{"formula": "rutile-type vanadium(II) fluoride", "case": "C_F, (001)-oriented, in-plane biaxial strain of +0.5%, 1 of 16 sites doped", "xc": "GGA-PBEsol", "substitution energy E_sub [eV]": 4.57}
{"formula": "Nb3TaO10", "sg": "Cm", "xc": "GGA-PBEsol", "E_form [eV per atom]": -2.73}
{"formula": "strontium titanium oxide (SrTiO3)", "sg": "P4mm", "case": "neutral V_Sr, 40-site supercell", "xc": "PW91", "remark": "doubtful: the moment doesn't fit the electron count, so bands are partly filled on this k-mesh", "calculated max. energy gap near E_F [eV]": 1.919, "calculated E_gap (HOMO-LUMO) [eV]": 0.000, "experiment": "undoped SrTiO3 (cubic perovskite, Pm-3m): band gap = 3.2 eV"}
{"formula": "Zn4Cd3MgSe8", "sg": "P3m1", "xc": "GGA-PBE", "volume per atom [Å³ per atom]": 26.3}